Simulation summary

DD-RSH-CAM gives a Ti interstitial defect (Ti_i) in romarchite (tin(II) oxide) (remark: an unsure finite-size correction; a lower state may be missing; this method missed its lab check on levels) a zero phonon line (hole capture at charge +1) of 0.33 eV.
B3LYP-D4/C-PCM gives Si–N bond cleavage in the silicon nitride cluster model Si(NHSiH3)3-NH2 by F⁻ with NH4⁺ in aqueous solution (3 extra explicit H2O, [preassociated etchant] = 1 M, associative mechanism) (remark: this method missed its lab check; ωB97M-V's Si-N barriers are far below those from measured etch rates) a Gibbs energy rise at 25 °C (between the two points that set ωB97M-V's barrier) of 61.3 kJ/mol.
ωB97X-D3(BJ) predicts that the product complex of the gas-phase ligand exchange Cu(acac)2 + AlCl3 → Cu(acac)Cl + Al(acac)Cl2 (doublet; acac: acetylacetonate) has a Al-O distance (bond that the reaction forms) of 1.81 Å and a Al-O Mayer bond order (bond that the reaction forms) of 1.49.
RPBE ΔSCF on r2SCAN+rVV10 geometries predicts that an O atom (bonded to Cr; one of 2 alike) of gaseous dichlorodioxochromium (CrO2Cl2) (isolated molecule) has a core-level O 1s binding energy (from the vacuum level, calibrated to one measured line) of 538.58 eV and a core-level O 1s binding-energy shift (relative to O bonded to 2 H in gaseous H2O) of -1.32 eV.
r2SCAN-D4//ωB97X-D3(BJ) gives the gas-phase DI process e⁻ + Fe(CO)4(OH2) → 2e⁻ + Fe(CO)4⁺ + H2O (remark: not checked against measurements; the double hybrid and the other functionals disagree; a ground state's spin is unsure) a thermochemical threshold energy at 0 K of 8.25 eV.
harmonic transition-state theory on rev-vdW-DF2 gives the reaction SiH2I2* → SiH2I* + I* on Co/Si-terminated CoSi(100) (remark: this method missed its lab check on barriers; it probably has a faster way to split) a log10 of the backward rate constant in s⁻¹ (300 °C, per site at unit coverages) of 7.4 and a log10 of the reaction probability per collision from the gas (300 °C) of 0.0.
r2SCAN-D4//ωB97X-D3(BJ) gives the product complex of the gas-phase ligand exchange Al(N(CH3)2)3 + BH3 → AlH(N(CH3)2)2 + BH2N(CH3)2 (in the singlet electronic state) (remark: not checked against measurements) an enthalpy at 298 K relative to the separated reactants of -244.8 kJ/mol.
HSE06-D3//r2SCAN+rVV10 predicts that atomic Cl adsorbed on GaN(10-10), with one F on each top Ga and one H on each top N (coverage 1.01 per nm²) (remark: not checked against measurements) has an adsorption energy (negative if bound) of -0.33 eV and an adsorption energy (against half a free Cl2 molecule) of 0.98 eV.
r2SCAN gives an added Ti atom in a-WN (seeded in the largest open-volume sites and relaxed, site-averaged) (remark: a learned potential made the glass) a Bader charge of Ti (at rest) of 1.74 e, a Bader volume of Ti (at rest) of 8.8 Å³, a magnetic moment of Ti (at rest) of 0.0 μB and a distance from Ti to its nearest atom (at rest) of 1.97 Å.
BEEF-vdW on rescaled rev-vdW-DF2 geometries predicts that substitutional B at the Ni site 1.7 Å below the Ni/Si-terminated NiSi(111) surface (lattice parameters b < a < c, B moves off the lattice site on relaxation) (remark: the same calculation in rev-vdW-DF2 missed its lab check on pure metals) has a substitution energy (B taken from gaseous BH3 minus 3/2 H2, Ni returned to ferromagnetic solid Ni) of 0.80 eV and a segregation energy (from the like site 4.0 Å deep, negative if this site is favored) of -0.86 eV.
RPBE//rev-vdW-DF2 gives adsorbed CH2CH on ε-TaN(10-11) (N termination) (remark: the same calculation in rev-vdW-DF2 missed its lab check) a formation energy (against CH4(g) and H2(g)) of 1.76 eV.
r2SCAN+rVV10 predicts that NH2 adsorption on fluorinated bixbyite Y2O3(111), bridging F coverage 3.1 nm⁻² (undissociated, 0.52 molecules/nm²) has a net Bader charge on the adsorbate of -0.11 e, a vacuum level shift on adsorption of -0.19 eV and a magnitude of the adsorbate's Hirshfeld spin moment of 0.77 μB.
RPBE + Boltzmann transport gives Mo2CoB2 (space group Immm) (remark: the same calculation in r2SCAN missed its lab check) a phonon-limited resistivity at 373 K (along a) of 29.0 μΩ cm, a phonon-limited resistivity at 373 K (along b) of 22.5 μΩ cm, a phonon-limited resistivity at 373 K (along c) of 37.8 μΩ cm and a phonon-limited resistivity at 373 K (averaged over directions) of 28.5 μΩ cm.
rev-vdW-DF2 gives the sublimation 1/4 Nb4F20(s) → NbF5(g) (molecular crystal, space group C2/m, 1 formula unit per primitive cell) (remark: this method missed its lab check on differences between like compounds) a change in zero-point energy on sublimation of -2.9 kJ/mol.
r2SCAN+rVV10 gives the removal of one surface atom as InBr3(g) on initially bare amorphous InGaZnO4, after adsorbing 7.7 HBr per nm² (1.16 nm² cell) (remark: not checked against measurements; a rebuilt layer, which a real surface needn't reach; an upper bound; one patch of a glass that a learned potential made) a removal energy (at the easiest site found, with any ligands taken from the surface) of 2.26 eV.
HSE06 predicts that the Li-B pair (LiAl–BAl) in wurtzite aluminium nitride (most favourable atomic arrangement for each defect charge) (remark: not checked against measurements) has a relaxation volume (charge -1, Fermi level at the valence band top) of -6.0 Å³, a relaxation volume (charge -1, Fermi level at the conduction band bottom) of -13.0 Å³, a slope of the formation energy with tensile biaxial strain in the (001) plane (charge -1, Fermi level at the valence band top) of -5 meV/%, a slope of the formation energy with tensile strain under uniaxial stress along [100] (charge -1, Fermi level at the valence band top, minimum over orientations) of -24 meV/% and a slope of the formation energy with tensile strain under uniaxial stress along [100] (charge -1, Fermi level at the valence band top, maximum over orientations) of 14 meV/%.